Relaxed structures from a DFT study of interstitial O near the interface of amorphous ZrO2 on amorphous Al2O3

They can include metastable forms and reference structures, such as a clean host or a free molecule. Learned potentials proposed many of the starting structures, and made any amorphous part.

A periodic cell (Al52O159Zr40), relaxed in HSE06:
251
Lattice="11 0 0 0 11 0 0 0 23.5601" pbc="T T T"
O 0.752 4.505 0.117
Zr 0.041 6.522 0.203
Zr 1.175 9.498 0.317
O 2.341 0.176 0.424
Zr 4.636 2.223 0.434
O 3.927 5.345 0.449
O 9.635 3.04 0.517
O 6.981 7.157 0.479
Zr 8.116 1.779 0.795
O 9.839 8.057 1.042
Zr 7.944 8.814 1.023
Zr 4.448 9.986 0.975
O 8.489 10.886 1.335
O 4.365 7.719 1.391
O 1.337 7.651 1.474
O 0.906 1.922 1.631
O 7.479 4.92 1.567
O 6.228 9.717 1.77
Zr 5.435 5.714 1.906
O 4.327 0.991 1.974
O 5.022 3.59 2.019
O 10.234 5.688 2.084
Zr 0.048 3.769 2.189
O 0.526 9.985 2.2
O 3.063 9.768 2.415
O 6.957 1.589 2.596
Zr 2.016 0.567 2.741
Zr 10.676 8.175 2.929
O 1.647 4.287 3.109
Zr 2.999 7.841 3.144
O 8.506 8.959 3.09
O 3.929 6.046 3.26
O 6.766 6.675 3.321
Zr 7.397 10.715 3.329
Zr 8.397 5.337 3.353
Zr 5.162 2.298 3.604
O 9.567 3.54 3.612
O 1.288 6.997 3.983
O 3.285 1.523 4.107
O 7.07 3.929 4.174
O 8.947 0.604 4.33
O 9.527 6.966 4.302
O 0.968 0.712 4.462
Zr 2.766 4.923 4.634
O 6.22 9.641 4.558
O 4.486 3.86 4.691
O 3.549 8.639 4.818
O 0.07 9.038 4.786
Zr 7.561 7.942 4.884
Zr 8.388 2.462 5.03
O 6.379 1.663 5.261
Zr 10.401 10.777 5.579
O 1.843 3.384 5.679
O 7.643 5.988 5.679
Zr 0.211 7.149 5.757
O 8.727 9.38 5.807
Zr 6.053 4.565 5.932
O 4.465 5.979 5.912
Zr 2.341 1.356 5.97
O 4.125 0.342 6.349
O 10.056 1.922 6.278
O 1.854 5.92 6.268
Zr 4.751 9.24 6.277
O 10.327 5.441 6.474
O 6.556 8.299 6.641
O 7.882 3.538 6.682
O 4.273 7.034 6.815
O 1.271 10.844 6.791
O 4.913 3.264 7.204
Zr 0.781 4.131 7.265
Zr 5.704 1.321 7.434
O 0.917 8.103 7.439
O 7.752 0.766 7.57
Zr 8.535 5.392 7.583
O 9.926 10.511 7.649
Zr 7.871 9.55 7.664
O 1.632 2.329 7.938
O 6.449 5.29 7.905
Zr 2.615 7.074 8.038
O 8.926 7.495 7.972
O 5.815 10.275 8.002
O 3.498 8.956 8.07
Zr 9.475 1.627 8.238
O 10.049 3.74 8.422
Zr 0.724 9.961 8.519
O 1.483 5.407 8.658
O 3.991 1.012 8.971
Zr 5.174 4.214 9.007
O 6.169 2.388 9.227
O 0.005 0.798 9.526
O 4.133 6.013 9.511
O 8.594 5.555 9.624
O 8.431 9.478 9.644
Zr 4.283 10.093 9.622
Zr 2.226 1.792 9.832
O 3.282 3.627 9.784
O 2.149 10.494 9.936
Zr 9.412 7.493 9.988
O 8.941 2.197 10.124
O 0.073 8.72 10.057
O 2.291 7.379 10.183
O 5.776 8.534 10.196
Zr 2.228 5.249 10.539
Zr 9.621 4.078 10.626
O 0.888 3.697 10.689
O 5.774 10.981 10.819
Zr 5.557 1.934 11.11
O 5.644 4.07 11.062
O 10.597 6.076 11.131
Zr 4.531 7.27 11.102
Zr 7.262 9.685 11.256
Zr 10.167 0.874 11.468
O 3.65 1.648 11.503
O 3.627 9.066 11.472
O 8.388 7.887 11.642
Zr 1.528 8.96 11.591
O 1.243 1.437 11.82
O 8.217 0.384 11.977
O 8.273 4.485 12.177
O 3.235 5.973 12.22
O 6.167 6.568 12.234
O 10.158 2.751 12.263
Al 6.555 4.836 12.292
O 10.938 10.114 12.306
Al 0.861 3.174 12.414
O 6.439 2.131 12.934
Al 10.761 6.287 12.887
Al 2.701 1.23 12.957
O 1.126 7.469 13.022
O 0.669 4.795 13.242
Al 7.529 7.375 13.162
O 6.937 9.123 13.218
O 2.097 10.464 13.421
Al 8.098 1.377 13.531
O 2.208 2.921 13.573
O 9.098 6.354 13.725
Al 2.74 6.617 13.833
O 4.215 0.658 13.855
O 9.815 0.771 13.863
O 6.623 4.641 14.056
Al 8.411 4.58 14.148
Al 0.304 10.691 14.063
O 3.542 8.204 14.181
Al 5.602 1.552 14.4
O 8.644 2.848 14.471
Al 3.563 10.025 14.455
O 7.011 0.499 14.731
O 4.374 5.877 14.672
Al 1.513 4.093 14.863
O 6.761 7.317 14.931
Al 6.841 9.731 14.873
O 0.851 1.206 15.078
Al 10.215 2.133 15.098
Al 4.904 7.544 15.202
Al 5.402 4.632 15.309
O 1.937 5.838 15.27
O 10.799 9.655 15.408
O 10.823 3.838 15.515
O 5.172 9.514 15.466
O 5.215 2.833 15.568
O 8.217 9.184 15.837
O 8.425 5.219 15.981
O 3.04 10.793 15.977
Al 8.206 7.305 16.075
Al 2.171 1.336 16.234
O 2.372 3.19 16.184
O 9.976 7.089 16.394
O 9.632 1.225 16.5
Al 9.321 10.425 16.542
Al 10.227 5.191 16.631
Al 0.043 8.466 16.693
O 4.323 7.364 16.862
Al 2.227 6.25 17.007
O 5.842 4.89 17.062
Al 4.337 10.304 17.182
Al 5.489 2.414 17.332
O 1.613 7.926 17.346
O 5.275 0.741 17.466
Al 7.626 4.67 17.518
O 7.233 2.856 17.556
O 0.684 5.526 17.579
Al 8.503 1.665 17.744
O 7.369 7.141 17.669
O 10.343 9.706 17.825
O 8.009 10.989 17.788
O 2.429 1.539 17.942
Al 2.502 3.38 17.972
Al 5.628 7.619 17.988
O 9.552 4.363 18.114
O 3.155 5.18 18.078
O 5.535 9.342 18.2
O 2.967 10.067 18.408
O 4.36 3.161 18.56
Al 4.861 4.974 18.61
Al 2.112 8.659 18.882
Al 6.886 10.239 18.87
O 1.13 3.556 19.142
O 9.146 2.026 19.313
Al 0.111 5.064 19.257
O 7.606 5.118 19.268
O 5.309 6.566 19.33
Al 2.649 0.51 19.443
Al 8.04 6.955 19.43
Al 10.667 10.368 19.438
O 7.687 8.849 19.647
O 9.767 6.821 19.67
O 0.828 0.622 19.755
Al 8.791 3.808 19.765
O 0.659 8.972 19.855
O 3.021 7.911 20.171
O 6.686 0.41 20.255
O 1.103 6.211 20.266
Al 0.95 2.307 20.377
O 5.306 4.407 20.409
O 2.708 2.007 20.462
Al 3.935 3.216 20.58
Al 0.006 7.546 20.649
O 9.421 10.754 20.594
Al 8.255 1.248 20.696
O 10.222 4.198 20.746
O 3.727 10.65 20.75
O 7.784 2.987 20.993
Al 2.692 6.308 21.028
Al 5.789 6.035 21.086
O 7.287 6.978 21.127
Al 7.236 8.706 21.342
Al 3.964 8.907 21.32
Al 5.263 0.293 21.421
O 2.96 4.538 21.354
O 5.024 2.214 21.587
O 5.653 9.369 21.636
Al 6.357 3.421 21.813
O 4.402 6.927 21.845
O 0.438 2.398 22.092
O 0.098 8.05 22.357
Al 9.467 10.605 22.355
O 8.438 1.014 22.477
O 6.46 5.034 22.488
Al 10.345 3.837 22.566
O 8.335 9.267 22.593
O 2.06 6.401 22.774
O 9.425 5.477 22.945
O 3.186 8.878 23.013
O 0.031 10.9 23.044
Al 2.53 4.555 23.13
O 5.134 0.343 23.205
O 2.784 2.791 23.437
Al 1.299 1.561 23.453
O 6.563 2.687 23.488
Al 7.752 5.657 23.502
Al 3.604 7.066 23.471

A periodic cell (Al52O159Zr40, charge -1, net moment 1 μB), relaxed in HSE06:
251
Lattice="11 0 0 0 11 0 0 0 23.5601" pbc="T T T"
Al 7.707 5.664 0.01
O 0.676 4.494 0.126
Al 3.251 7.128 0.091
Zr 10.997 6.542 0.17
Zr 1.097 9.453 0.426
Zr 4.616 2.273 0.468
O 9.592 3.055 0.51
O 7.091 7.227 0.54
O 2.288 0.14 0.584
O 3.712 5.411 0.556
Zr 8.089 1.768 0.827
Zr 4.482 9.973 1.02
O 10.08 8.267 1.085
Zr 8.015 8.901 1.107
O 1.652 7.519 1.245
O 4.369 7.787 1.389
O 8.561 10.927 1.406
O 7.416 4.936 1.624
O 0.835 1.913 1.678
O 6.289 9.809 1.791
Zr 5.321 5.824 1.919
O 4.307 1.117 2.01
O 5.003 3.705 2.021
Zr 10.929 3.764 2.121
O 10.2 5.821 2.11
O 0.843 9.701 2.432
O 6.919 1.622 2.565
O 3.364 9.905 2.663
Zr 2.163 0.632 2.772
O 1.58 4.271 2.97
Zr 10.592 7.995 3.095
O 8.46 8.928 3.139
Zr 2.872 8.009 3.245
O 6.679 6.637 3.349
Zr 8.274 5.307 3.448
O 3.849 6.251 3.362
Zr 7.375 10.802 3.481
O 9.465 3.548 3.561
Zr 5.217 2.505 3.665
O 1.217 6.955 3.922
O 3.349 1.682 4.144
O 9.069 0.674 4.203
O 6.936 3.871 4.342
O 1.06 0.671 4.447
O 9.382 6.93 4.384
Zr 2.518 5.014 4.484
O 4.383 4.157 4.631
O 6.114 9.598 4.574
Zr 7.427 7.903 4.929
O 10.949 8.909 4.961
O 6.539 1.382 5.08
Zr 8.398 2.444 5.052
O 3.269 8.629 5.07
Zr 10.439 10.794 5.529
O 1.827 3.418 5.598
O 5.414 7.194 5.555
O 7.688 5.85 5.67
O 8.542 9.583 5.698
Zr 2.353 1.389 5.968
Zr 5.752 5.052 5.953
Zr 0.009 7.152 6.104
O 10.183 1.832 6.208
O 1.763 5.98 6.239
Zr 4.78 9.296 6.168
O 4.12 0.356 6.313
O 10.377 5.161 6.268
O 6.672 8.251 6.836
O 1.29 10.847 6.777
O 5.069 3.225 6.947
O 8.184 3.26 6.865
Zr 0.896 4.154 7.245
O 4.112 5.543 7.196
Zr 5.704 1.38 7.394
Zr 8.649 5.193 7.503
O 1.122 8.13 7.515
O 7.745 0.819 7.594
Zr 7.855 9.749 7.592
O 9.918 10.519 7.606
O 9.529 7.229 7.68
O 1.746 2.331 7.869
O 6.607 5.199 7.874
O 5.824 10.313 7.915
Zr 2.827 6.908 7.971
O 3.821 8.694 8.018
Zr 9.478 1.745 8.135
O 10.203 3.761 8.448
Zr 0.724 9.937 8.467
O 1.505 5.458 8.684
Zr 5.067 4.3 8.82
O 4.048 1.01 8.951
O 6.117 2.48 9.109
O 0.059 0.851 9.474
O 8.659 5.556 9.544
O 8.409 9.246 9.484
Zr 4.363 10.048 9.554
O 3.279 3.616 9.746
O 4.168 6.038 9.655
Zr 2.255 1.761 9.79
O 2.212 10.444 9.803
Zr 9.504 7.419 9.907
O 8.95 2.227 10.068
O 0.079 8.729 10.056
O 5.789 8.531 10.234
O 2.328 7.382 10.256
Zr 9.657 4.067 10.608
Zr 2.25 5.266 10.564
O 5.887 0.003 10.678
O 0.908 3.708 10.697
Zr 5.542 1.974 10.971
O 5.655 4.085 10.969
O 10.641 6.074 11.122
Zr 4.52 7.304 11.195
Zr 7.322 9.633 11.181
Zr 10.225 0.863 11.395
O 3.664 1.619 11.464
O 3.649 9.139 11.468
O 8.47 7.851 11.588
Zr 1.557 8.944 11.561
O 1.276 1.422 11.782
O 8.292 0.329 11.892
O 8.29 4.49 12.136
O 10.174 2.719 12.23
Al 6.562 4.822 12.218
O 6.203 6.565 12.227
O 3.249 5.944 12.272
O 10.97 10.123 12.278
Al 0.875 3.156 12.4
O 6.462 2.102 12.82
Al 2.727 1.214 12.927
Al 10.784 6.28 12.88
O 1.141 7.466 13.029
Al 7.586 7.358 13.115
O 0.667 4.773 13.243
O 6.991 9.107 13.156
Al 8.124 1.36 13.441
O 2.106 10.474 13.428
O 2.205 2.889 13.571
O 9.121 6.333 13.705
O 4.234 0.658 13.832
O 9.817 0.755 13.854
Al 2.747 6.614 13.855
O 6.619 4.626 14
Al 8.406 4.569 14.105
Al 0.307 10.686 14.051
O 3.569 8.204 14.154
Al 5.633 1.568 14.316
O 8.642 2.836 14.415
Al 3.584 10.033 14.44
O 7.027 0.494 14.649
O 4.387 5.892 14.694
Al 6.86 9.729 14.812
Al 1.505 4.071 14.86
O 6.785 7.325 14.906
O 0.832 1.193 15.104
Al 10.193 2.114 15.089
Al 4.928 7.558 15.201
Al 5.423 4.635 15.28
O 1.937 5.82 15.27
O 5.198 9.517 15.428
O 10.799 9.644 15.398
O 5.236 2.835 15.512
O 10.811 3.818 15.508
O 8.211 9.198 15.825
O 8.409 5.203 15.966
O 3.051 10.785 15.966
Al 8.186 7.325 16.089
Al 2.171 1.323 16.234
O 2.375 3.179 16.185
O 9.956 7.086 16.396
O 9.59 1.223 16.498
Al 9.31 10.425 16.541
Al 10.203 5.175 16.613
Al 0.034 8.461 16.688
O 4.338 7.402 16.86
Al 2.201 6.228 17.009
O 5.835 4.879 17.051
Al 4.341 10.314 17.181
Al 5.475 2.432 17.291
O 1.6 7.907 17.345
O 5.254 0.765 17.434
O 7.22 2.846 17.529
Al 7.619 4.648 17.502
O 0.668 5.49 17.551
O 7.346 7.169 17.681
Al 8.471 1.648 17.755
O 10.338 9.71 17.819
O 8.003 10.967 17.823
O 2.439 1.528 17.944
Al 2.509 3.369 17.977
Al 5.611 7.646 18.014
O 9.541 4.35 18.109
O 3.156 5.179 18.075
O 5.538 9.371 18.212
O 2.961 10.058 18.4
O 4.372 3.172 18.567
Al 4.872 4.986 18.622
Al 2.11 8.647 18.882
Al 6.894 10.223 18.926
O 1.129 3.533 19.145
Al 0.105 5.033 19.23
O 7.578 5.104 19.243
O 9.086 2.04 19.328
Al 2.656 0.492 19.449
O 5.289 6.584 19.355
Al 10.664 10.366 19.44
Al 7.981 6.938 19.464
O 9.712 6.813 19.666
O 7.647 8.829 19.723
O 0.831 0.615 19.761
Al 8.769 3.82 19.773
O 0.644 8.961 19.839
O 1.101 6.219 20.167
O 3.013 7.912 20.174
O 6.668 0.405 20.294
Al 0.969 2.293 20.399
O 5.301 4.434 20.445
O 2.722 1.993 20.462
Al 3.942 3.213 20.585
Al 10.979 7.523 20.608
O 9.423 10.773 20.596
Al 8.227 1.264 20.729
O 10.213 4.212 20.739
O 3.719 10.625 20.765
Al 2.665 6.299 21.016
O 7.791 3.027 21.051
Al 5.682 6.07 21.183
O 7.225 6.946 21.172
O 2.947 4.515 21.355
Al 7.209 8.678 21.431
Al 3.924 8.868 21.396
Al 5.234 0.288 21.461
O 5.031 2.222 21.589
O 5.622 9.356 21.727
Al 6.341 3.452 21.851
O 4.285 6.942 21.934
O 0.415 2.385 22.105
O 10.996 8.018 22.309
Al 9.474 10.61 22.355
O 8.42 1.002 22.497
Al 10.303 3.835 22.55
O 6.354 5.061 22.594
O 8.348 9.279 22.628
O 1.911 6.335 22.659
O 9.368 5.469 22.963
O 3.063 8.921 23.041
Al 2.454 4.542 23.128
O 0.015 10.916 23.105
O 5.069 0.373 23.239
Al 1.239 1.52 23.51
O 6.549 2.69 23.503
O 2.736 2.772 23.457

A periodic cell (Al52O159Zr40, charge -2), relaxed in HSE06:
251
Lattice="11 0 0 0 11 0 0 0 23.5601" pbc="T T T"
Al 1.193 1.505 0.049
O 6.468 2.496 0.008
O 0.62 4.522 0.13
Zr 0.008 6.63 0.087
Al 3.253 6.969 0.052
Zr 4.498 2.003 0.548
O 9.437 3.23 0.542
O 3.544 5.268 0.632
Zr 4.942 9.39 0.721
Zr 1.487 9.489 0.717
Zr 8.144 1.792 0.835
O 2.347 0.35 0.905
O 4.834 7.359 0.931
Zr 8.352 9.06 1.043
O 10.389 8.495 1.089
O 1.733 7.468 1.151
O 8.759 -0.001 1.444
O 0.562 2.031 1.623
O 7.274 5.335 1.55
O 6.545 9.758 1.773
O 4.991 3.559 1.925
O 3.469 9.428 2.048
Zr 10.955 3.786 2.098
Zr 5.108 5.647 2.065
O 10.076 6.063 2.111
O 4.503 1.038 2.273
O 7.09 1.639 2.665
O 1.139 9.561 2.778
O 1.55 4.402 3.04
Zr 2.608 0.388 3.075
Zr 10.608 7.999 3.127
O 8.614 8.932 3.131
Zr 8.268 5.455 3.323
O 3.699 6.536 3.278
O 9.45 3.714 3.532
O 6.562 6.701 3.54
Zr 7.483 10.785 3.534
Zr 5.299 2.505 3.639
Zr 2.797 8.298 3.705
O 1.189 7.05 4.07
O 9.176 0.763 4.162
O 6.964 3.946 4.172
O 3.455 1.879 4.272
O 4.515 4.396 4.406
O 1.124 0.859 4.477
Zr 2.559 5.145 4.483
O 9.367 6.967 4.453
O 6.059 9.587 4.463
O 3.313 10.131 4.49
Zr 8.424 2.533 4.949
Zr 7.445 7.981 4.922
O 10.887 8.985 5.045
O 6.588 1.438 5.145
Zr 10.526 10.921 5.495
O 8.429 9.794 5.6
O 1.912 3.543 5.684
O 3.546 7.946 5.666
O 7.583 6.031 5.772
Zr 5.934 4.83 5.942
Zr 2.388 1.537 6.026
Zr 10.959 7.203 6.131
Zr 4.695 9.592 6.133
O 10.055 1.965 6.247
O 1.707 5.998 6.213
O 10.33 5.22 6.322
O 4.157 0.594 6.5
O 7.826 3.528 6.618
O 6.51 8.392 6.668
O 1.318 10.969 6.805
O 4.997 3.278 6.958
O 4.29 5.667 6.967
Zr 0.881 4.256 7.272
Zr 5.84 1.509 7.444
Zr 8.604 5.272 7.532
O 1.136 8.188 7.475
Zr 7.822 9.792 7.546
Zr 3 7.05 7.604
O 9.963 10.511 7.558
O 7.834 0.88 7.715
O 9.451 7.339 7.668
O 1.642 2.4 7.935
O 5.848 10.434 7.89
O 6.603 5.302 7.99
O 3.773 8.912 8.048
Zr 9.623 1.672 8.228
O 10.104 3.781 8.426
Zr 0.787 9.954 8.457
O 1.583 5.634 8.59
Zr 5.044 4.438 8.828
O 4.133 1.176 9.12
O 6.184 2.645 9.105
O 0.032 0.805 9.521
O 8.368 9.287 9.458
O 8.694 5.639 9.56
O 4.118 6.212 9.555
Zr 4.353 10.156 9.594
O 3.256 3.728 9.701
Zr 2.258 1.864 9.841
O 2.235 10.568 9.802
Zr 9.514 7.508 9.913
O 8.985 2.237 10.095
O 0.094 8.79 10.056
O 5.748 8.609 10.241
Zr 2.201 5.401 10.492
O 2.301 7.484 10.499
Zr 9.636 4.109 10.605
O 5.911 0.088 10.694
O 0.913 3.758 10.672
Zr 5.487 2.054 10.917
O 5.584 4.177 10.956
O 10.676 6.112 11.117
Zr 4.443 7.397 11.202
Zr 7.3 9.674 11.172
Zr 10.195 0.906 11.451
O 3.629 1.777 11.537
O 3.663 9.281 11.499
O 8.479 7.902 11.588
Zr 1.556 9.017 11.634
O 1.256 1.463 11.784
O 8.27 0.356 11.903
O 8.236 4.511 12.096
O 10.171 2.791 12.24
Al 6.511 4.893 12.197
O 6.175 6.633 12.208
O 3.26 5.915 12.258
O 10.915 10.145 12.309
Al 0.871 3.221 12.393
O 6.406 2.116 12.795
Al 10.786 6.311 12.886
Al 2.688 1.245 12.951
Al 7.571 7.389 13.105
O 1.127 7.499 13.095
O 6.982 9.136 13.153
O 0.661 4.808 13.255
Al 8.063 1.385 13.433
O 2.06 10.488 13.431
O 2.139 2.881 13.614
O 9.1 6.334 13.676
O 4.179 0.656 13.846
O 9.789 0.796 13.833
Al 2.737 6.586 13.846
O 6.585 4.658 13.968
Al 8.37 4.58 14.07
O 3.571 8.199 14.113
Al 0.257 10.69 14.073
Al 5.583 1.575 14.287
O 8.588 2.849 14.405
Al 3.55 10.023 14.433
O 6.984 0.511 14.634
O 4.365 5.91 14.711
Al 6.841 9.748 14.808
Al 1.467 4.042 14.888
O 6.775 7.329 14.894
Al 10.134 2.102 15.105
O 0.771 1.152 15.162
Al 4.922 7.571 15.197
Al 5.403 4.644 15.261
O 1.931 5.778 15.275
O 5.185 9.517 15.419
O 10.748 9.614 15.382
O 5.186 2.855 15.462
O 10.763 3.791 15.489
O 8.175 9.196 15.83
O 8.364 5.193 15.946
O 2.996 10.7 15.973
Al 8.155 7.313 16.098
O 2.322 3.123 16.211
Al 2.143 1.254 16.257
O 9.932 7.055 16.369
O 9.479 1.179 16.486
Al 10.141 5.132 16.599
Al 9.275 10.384 16.575
Al 0.019 8.423 16.654
O 4.369 7.484 16.868
O 5.819 4.863 17.024
Al 2.122 6.144 17.017
Al 5.41 2.394 17.227
Al 4.363 10.228 17.165
O 5.188 0.735 17.292
O 1.573 7.838 17.315
O 7.154 2.77 17.48
Al 7.598 4.548 17.465
O 0.614 5.387 17.53
O 7.348 7.205 17.705
Al 8.383 1.571 17.782
O 10.353 9.672 17.803
O 8.005 10.869 17.933
O 2.426 1.459 17.961
Al 2.485 3.303 17.994
Al 5.62 7.646 18.044
O 9.475 4.249 18.058
O 3.133 5.148 18.071
O 5.593 9.372 18.307
O 2.978 9.98 18.392
O 4.342 3.123 18.519
Al 4.861 4.933 18.603
Al 2.116 8.568 18.849
Al 6.998 10.071 19.117
O 1.101 3.446 19.171
Al 0.035 4.939 19.21
O 7.513 5.024 19.188
O 9.001 2.02 19.332
O 5.303 6.528 19.338
Al 2.694 0.409 19.447
Al 10.707 10.304 19.423
O 9.704 6.655 19.491
Al 7.959 6.856 19.468
O 0.884 0.527 19.795
Al 8.686 3.774 19.784
O 0.637 8.861 19.793
O 7.694 8.694 19.95
O 1.094 6.13 20.078
O 3.021 7.829 20.127
O 6.719 0.309 20.428
Al 0.997 2.214 20.449
O 5.247 4.352 20.418
O 2.748 1.894 20.475
Al 10.921 7.396 20.468
Al 3.931 3.143 20.616
O 9.505 10.8 20.565
O 10.134 4.188 20.725
O 3.829 10.502 20.734
Al 8.264 1.236 20.784
Al 2.636 6.204 20.962
O 7.718 2.982 21.083
Al 5.664 5.949 21.147
O 7.263 6.724 21.167
O 2.882 4.409 21.352
Al 3.972 8.733 21.359
Al 5.25 0.233 21.507
O 5.001 2.133 21.631
Al 7.341 8.422 21.772
O 4.243 6.785 21.856
O 5.664 9.141 21.948
Al 6.305 3.347 21.974
O 0.384 2.386 22.133
O 10.716 7.809 22.129
Al 9.75 10.702 22.315
O 8.713 1.12 22.517
Al 10.232 3.869 22.558
O 6.287 4.982 22.623
O 1.876 6.294 22.582
O 8.497 9.528 22.609
O 9.342 5.482 22.947
O 3.124 8.821 22.986
Al 2.379 4.451 23.119
O 0.312 10.831 23.113
O 5.037 0.191 23.274
Al 7.659 5.818 23.403
O 2.697 2.699 23.482
O 7.446 7.574 23.538
